Task: estimate the HSE06 ΔSCF on r2SCAN+rVV10 geometries result for a C atom (bonded to 3 H and Al; C-Al 1.95 Å) of intact adsorbed AlMe3 on bare amorphous InGaZnO4 (coverage 0.86 per nm²) (remark: not checked against measurements; one small patch, and a learned potential made the glass; at best metastable, as a reacted form is lower).
Answer: C 1s XPS chemical shift vs. gas-phase Al(CH3)3 (its C bonded to 3 H and Al) -0.48 eV

Task: estimate the PBEsol ΔSCF on r2SCAN+rVV10 geometries result for a C atom (bonded to H and 2 C, and to Ta of the surface; C-C 1.49 Å, C-surface Ta 2.32 Å) of intact adsorbed pyridine on clean c-TaN(100) with a distorted structure (coverage 0.65 per nm²) (remark: not checked against measurements; the thin slab distorts; the surface is metastable, as it has a lower form; the slab is probably too thin, so it may be 0.4 eV off).
Answer: core-level C 1s binding-energy shift (relative to C bonded to H and 2 C in gaseous pyridine, 1.39 and 1.39 Å from its heavy neighbours, after adding the adsorbate-free surface's work function) -3.26 eV

Q: What does r2SCAN ΔSCF on r2SCAN+rVV10 geometries give for a C atom (bonded to 2 H, N and C; C-N 1.46 Å, C-C 1.52 Å; one of 3 alike) of intact adsorbed Hf(NEtMe)4 on amorphous SiO2 bearing 4.1 OH groups per square nanometer (coverage 0.69 per nm²) (remark: not checked against measurements; one small patch, and a learned potential made the glass; the surface is metastable, as it has a lower form; at best metastable, as a reacted form is lower)?
A: The shift in C 1s core binding energy relative to carbon attached to 2 H, N and another C in Hf(NMeEt)4 gas is 0.06 eV, the initial-state part of the C 1s shift (relative to C bonded to 2 H, N and C in gaseous Hf(NEtMe)4) is 0.77 eV and the final-state (screening) part of the C 1s shift (relative to C bonded to 2 H, N and C in gaseous Hf(NEtMe)4) is -0.71 eV.

Task: estimate the r2SCAN ΔSCF on r2SCAN+rVV10 geometries result for a C atom (in C4H10Ga; bonded to 2 H, C and Ga, and to Al of the surface) of reacted GaEt3 (split into C4H10Ga (on Al and O) and C2H5 (on Al)) on clean α-Al2O3(0001) (coverage 0.73 per nm²) (remark: not checked against measurements; other products may be lower).
Answer: core-level C 1s binding-energy shift (relative to C bonded to 2 H, C and Ga in gaseous GaEt3) 0.05 eV, initial-state part of the C 1s shift (relative to C bonded to 2 H, C and Ga in gaseous GaEt3) 0.97 eV and final-state (screening) part of the C 1s shift (relative to C bonded to 2 H, C and Ga in gaseous GaEt3) -0.92 eV

Task: estimate the r2SCAN ΔSCF on r2SCAN+rVV10 geometries result for a C atom (in C4H13AlN; bonded to 2 H, N and C) of reacted AlH3(NEtMe2) (split into C4H13AlN (on Cu) and H (on Cu)) on pristine Cu(111) (coverage 1.14 per nm²) (remark: not checked against measurements; other products may be lower; the hole is probably overscreened in this small cell).
Answer: core-level C 1s binding-energy shift (relative to C bonded to 2 H, N and C in gaseous AlH3(NEtMe2), after adding the adsorbate-free surface's work function) -0.82 eV and final-state (screening) part of the C 1s shift (relative to C bonded to 2 H, N and C in gaseous AlH3(NEtMe2), after adding the adsorbate-free surface's work function) -1.95 eV

Q: What does RPBE ΔSCF on r2SCAN+rVV10 geometries give for a C atom (bonded to 2 H and C, and to Si and Ti of the surface; one of 2 alike) of intact adsorbed C2H4 on clean C54 TiSi2(001) surface (coverage 0.64 per nm²) (remark: not checked against measurements; the thin slab distorts; the surface is metastable, as it has a lower form)?
A: The binding-energy shift ΔEB of the C 1s level from that of C bound to 2 H and one C in gaseous C2H4 after addition of the adsorbate-free surface's work function φ is -2.71 eV.

Task: estimate the PBEsol ΔSCF on r2SCAN+rVV10 geometries result for a C atom (in C9H24HfN3; bonded to 2 H, N and C; one of 3 alike) of the adsorbed product of the step N-H* + Hf(NEtMe)4 → N-Hf(NEtMe)3* + HNEtMe on (2×1)-reconstructed Si(100) surface with one Si–NH2 and one Si–H per dimer, all Si–NH2 on the same side of the row (coverage 0.85 per nm²) (remark: not checked against measurements; the product may have lower forms).
Answer: shift in C 1s core binding energy relative to carbon attached to 2 H, N and another C in Hf(NMeEt)4 gas -1.33 eV

Task: estimate the r2SCAN ΔSCF on r2SCAN+rVV10 geometries result for a C atom (bonded to H and 2 C; one of 5 alike) of intact adsorbed PhSH on clean TiN(100) slab (coverage 0.86 per nm²) (remark: not checked against measurements).
Answer: core-level C 1s binding-energy shift (relative to C bonded to H and 2 C in gaseous PhSH, 1.39 and 1.39 Å from its heavy neighbours, after adding the adsorbate-free surface's work function) -2.62 eV, initial-state part of the C 1s shift (relative to C bonded to H and 2 C in gaseous PhSH, 1.39 and 1.39 Å from its heavy neighbours, after adding the adsorbate-free surface's work function) 0.50 eV and final-state (screening) part of the C 1s shift (relative to C bonded to H and 2 C in gaseous PhSH, 1.39 and 1.39 Å from its heavy neighbours, after adding the adsorbate-free surface's work function) -3.12 eV

Task: estimate the r2SCAN ΔSCF on r2SCAN+rVV10 geometries result for a C atom (in C3H3N2; bonded to 2 N, and to 2 Mo of the surface) of reacted imidazole (split into C3H3N2 (on Mo) and H (on Mo)) on Mo(110), with half a layer of O in threefold hollows (2×1) (coverage 0.89 per nm²) (remark: not checked against measurements; other products may be lower).
Answer: core-level C 1s binding-energy shift (relative to C bonded to H and 2 N in gaseous imidazole, after adding the adsorbate-free surface's work function) -1.68 eV, initial-state part of the C 1s shift (relative to C bonded to H and 2 N in gaseous imidazole, after adding the adsorbate-free surface's work function) 1.50 eV and final-state (screening) part of the C 1s shift (relative to C bonded to H and 2 N in gaseous imidazole, after adding the adsorbate-free surface's work function) -3.18 eV

Q: What does r2SCAN ΔSCF on r2SCAN+rVV10 geometries give for a C atom (bonded to 2 H, C and Al, and to Hf of the surface) of intact adsorbed AlEt3 on hydroxylated (-111) surface of monoclinic HfO2 with 2.3 terminal and 2.3 bridging OH groups per nm² (coverage 0.76 per nm²) (remark: not checked against measurements; a bond of the surface opens)?
A: The C 1s binding energy minus that of C with bonds to 2 H, C and Al in triethylaluminium vapour is -0.69 eV, the initial-state part of the C 1s shift (relative to C bonded to 2 H, C and Al in gaseous AlEt3) is 0.71 eV and the final-state (screening) part of the C 1s shift (relative to C bonded to 2 H, C and Al in gaseous AlEt3) is -1.40 eV.

Q: What does r2SCAN ΔSCF on r2SCAN+rVV10 geometries give for a C atom (bonded to H, N and C; one of 2 alike) of intact adsorbed pyridine on a-Si3N4 with 4.3 NH2/nm² and 4.3 NH/nm² (coverage 0.86 per nm²) (remark: not checked against measurements; one small patch, and a learned potential made the glass; the surface is metastable, as it has a lower form; less sure, as electrons probably drifted into a level that the hole pulls down)?
A: The core-level C 1s binding-energy shift (relative to C bonded to H, N and C in gaseous pyridine) is -1.14 eV and the final-state (screening) part of the C 1s shift (relative to C bonded to H, N and C in gaseous pyridine) is -1.38 eV.

Task: estimate the HSE06 ΔSCF result for a C atom (bonded to 1 N at 1.52 Å and 3 Si at 1.96 to 1.98 Å; bonded to the added N; 1.3 Å into the 4H-SiC from the interface at the Si face (0001) of 4H-SiC) at a C dangling bond (backed by three C, a C on a Si site of the top layer) with N in place of the C (charge +1; spin moment 1 μB; 1.1 Å into the 4H-SiC from the interface at the Si face (0001) of 4H-SiC) in a stack of SiO2 on the polar faces of 4H-SiC (model 4) (remark: atoms' shifts narrowly missed their lab check; one small model of the interface; the mean of any spin-split line).
Answer: ΔBE(C 1s) vs. the interior average of defect-free 4H-SiC 2.24 eV

Q: What does PBEsol ΔSCF on r2SCAN+rVV10 geometries give for a C atom (in C9H9O3Ru; bonded to 2 H, C and Ru; C-C 1.43 Å, C-Ru 2.23 Å) of the adsorbed product of the step Ru(dmbd)(CO)3 → C9H9O3Ru* + H* (Ru(dmbd)(CO)3 dissociates at a C-H bond of one of the diene's methyls; dmbd = 2,3-dimethylbutadiene) on (2×2)-O/Ru(0001) (0.25 ML, hcp hollow) (coverage 0.99 per nm²) (remark: not checked against measurements; the product may have lower forms)?
A: The core-level C 1s binding-energy shift (relative to C bonded to 2 H, C and Ru in gaseous Ru(dmbd)(CO)3, after adding the adsorbate-free surface's work function) is -1.15 eV.

Task: estimate the HSE06 ΔSCF on r2SCAN+rVV10 geometries result for a C atom (bonded to H and 2 C) of intact adsorbed acetylacetone (enol) on clean MgO(100) slab (coverage 0.71 per nm²) (remark: not checked against measurements; at best metastable, as a reacted form is lower; less sure, as electrons probably drifted into a level that the hole pulls down).
Answer: C 1s BE shift (ref. C bound to H and 2 C in Hacac vapor) -0.12 eV

Q: What does r2SCAN ΔSCF give for interstitial C next to interstitial N in 4H-SiC in P63mc (4H polytype, charge +1, on the Si site with 4 C at 1.89 to 1.90 Å and the C site with 4 Si at 1.88 to 1.90 Å, atom: C with 2 C at 1.34 to 1.42 Å and 1 Si at 1.71 Å, part of the defect) (remark: such values missed their lab check)?
A: The C 1s core-level binding energy shift relative to the average over C sites in the perfect crystal is 0.80 eV, the initial-state contribution to the C 1s core-level shift relative to the average over C sites in the perfect crystal is 0.59 eV and the final-state contribution to the C 1s core-level shift relative to the average over C sites in the perfect crystal is 0.21 eV.

Task: estimate the r2SCAN ΔSCF on r2SCAN+rVV10 geometries result for a C atom (bonded to 2 C and N; one of 2 alike) of intact adsorbed benzotriazole on bare NiSi(010), in the setting Pnma, whose b is the shortest axis (coverage 0.89 per nm²) (remark: not checked against measurements; the thin slab distorts; the surface is metastable, as it has a lower form).
Answer: core-level C 1s binding-energy shift (relative to C bonded to N and 2 C in gaseous benzotriazole, 1.38, 1.40 and 1.41 Å from its heavy neighbours, after adding the adsorbate-free surface's work function) -0.92 eV, initial-state part of the C 1s shift (relative to C bonded to N and 2 C in gaseous benzotriazole, 1.38, 1.40 and 1.41 Å from its heavy neighbours, after adding the adsorbate-free surface's work function) 1.26 eV and final-state (screening) part of the C 1s shift (relative to C bonded to N and 2 C in gaseous benzotriazole, 1.38, 1.40 and 1.41 Å from its heavy neighbours, after adding the adsorbate-free surface's work function) -2.18 eV

Task: estimate the PBEsol ΔSCF on r2SCAN+rVV10 geometries result for a C atom (in C9H24HfN3; bonded to 2 H, N and C; one of 3 alike) of the adsorbed product of the step O-H* + Hf(NEtMe)4 → O-Hf(NEtMe)3* + HNEtMe on (2×1)-reconstructed Ge(100) surface with one Ge–OH and one Ge–H per dimer, all Ge–OH on the same side of the row (coverage 0.78 per nm²) (remark: not checked against measurements; the product may have lower forms).
Answer: shift in C 1s core binding energy relative to carbon attached to 2 H, N and another C in Hf(NMeEt)4 gas -0.59 eV

Task: estimate the PBEsol ΔSCF on r2SCAN+rVV10 geometries result for a C atom (in CHO2; bonded to 2 O, and to Rh of the surface) of reacted HCOOH (split into CHO2 (on Rh) and H (on Rh)) on pristine Rh(111) (coverage 1.01 per nm²) (remark: not checked against measurements; other products may be lower).
Answer: C 1s core-level shift relative to C bonded to H and 2 O in gas-phase HCOOH, with the work function of the adsorbate-free surface added -3.43 eV

Q: What does r2SCAN ΔSCF on r2SCAN+rVV10 geometries give for a C atom (in CH3; bonded to 3 H, and to Si of the surface) of reacted AlMe2Cl (split into CH3AlCl (on Co and Si) and CH3 (on Si)) on bare CoSi2(111), ending in a Si-Co-Si trilayer (coverage 0.91 per nm²) (remark: not checked against measurements; other products may be lower)?
A: The ΔEB(C 1s) relative to C bound to 3 H and Al in gaseous Me2AlCl, after adding the work function Φ of the adsorbate-free surface is -1.40 eV, the initial-state part of the C 1s shift (relative to C bonded to 3 H and Al in gaseous AlMe2Cl, after adding the adsorbate-free surface's work function) is 1.14 eV and the final-state (screening) part of the C 1s shift (relative to C bonded to 3 H and Al in gaseous AlMe2Cl, after adding the adsorbate-free surface's work function) is -2.54 eV.

Q: What does HSE06 ΔSCF on r2SCAN+rVV10 geometries give for a C atom (bonded to 3 H and In) of intact adsorbed InMe3 on bare AlN(10-10) (coverage 1.08 per nm²) (remark: not checked against measurements; partly dissociated, with a bond stretched by over 18%; at best metastable, as a reacted form is lower)?
A: The C 1s XPS chemical shift vs. gas-phase In(CH3)3 (C bonded to 3 H and In) is -0.19 eV.

Q: What does r2SCAN ΔSCF on r2SCAN+rVV10 geometries give for a C atom (in C2H5S; bonded to 3 H and C) of the adsorbed product of the step OH* + EtSH → SEt* + H2O on hydroxylated (111)-oriented slab of bixbyite Y2O3 with 3.1 bridged OH groups per nm² (coverage 0.52 per nm²) (remark: not checked against measurements; the product may have lower forms)?
A: The C 1s binding energy shift relative to C bonded to 3 H and C in gas-phase ethanethiol is -1.50 eV, the initial-state part of the C 1s shift (relative to C bonded to 3 H and C in gaseous EtSH) is -0.43 eV and the final-state (screening) part of the C 1s shift (relative to C bonded to 3 H and C in gaseous EtSH) is -1.07 eV.

Task: estimate the PBEsol ΔSCF on r2SCAN+rVV10 geometries result for a C atom (in C5H16NSi2; bonded to 3 H and Si; one of 5 alike) of reacted SiMe3(NHSiMe3) (split into C5H16NSi2 (on Ru) and CH3 (on Ru)) on bare RuAl(110) (coverage 1.00 per nm²) (remark: not checked against measurements; other products may be lower).
Answer: core-level C 1s binding-energy shift (relative to C bonded to 3 H and Si in gaseous SiMe3(NHSiMe3), after adding the adsorbate-free surface's work function) -0.64 eV

Q: What does r2SCAN ΔSCF on r2SCAN+rVV10 geometries give for a C atom (in C2H5S; bonded to 2 H, C and S) of reacted EtSH (split into C2H5S (on Ta) and H (on Ta)) on pristine Ta(110) (coverage 0.81 per nm²) (remark: not checked against measurements; other products may be lower)?
A: The core-level C 1s binding-energy shift (relative to C bonded to 2 H, C and S in gaseous EtSH, after adding the adsorbate-free surface's work function) is -1.65 eV, the initial-state part of the C 1s shift (relative to C bonded to 2 H, C and S in gaseous EtSH, after adding the adsorbate-free surface's work function) is 1.21 eV and the final-state (screening) part of the C 1s shift (relative to C bonded to 2 H, C and S in gaseous EtSH, after adding the adsorbate-free surface's work function) is -2.86 eV.

Q: What does r2SCAN ΔSCF on r2SCAN+rVV10 geometries give for a C atom (in C2H6Si; bonded to 3 H and Si; one of 2 alike) of the adsorbed product of the step SiMe3* → SiMe2* + Me* (earlier: SiMe3(NMe2) dissociates at its bond to NMe2) on pristine Al(111) (coverage 0.91 per nm²) (remark: not checked against measurements; the product may have lower forms)?
A: The shift in carbon 1s binding energy, after adding the work function of the surface without adsorbate, from that of C bonded to 3 H and one Si in N,N-dimethyltrimethylsilylamine vapour is -1.77 eV, the initial-state component of the C 1s chemical shift with respect to C with one Si and 3 H neighbours in N,N-dimethyltrimethylsilylamine vapour, after addition of the pre-adsorption surface work function is 0.65 eV and the final-state component of the C 1s CLS vs C bonded to 3 H and Si in Me3SiNMe2(g), with the adsorbate-free surface work function Φ added is -2.42 eV.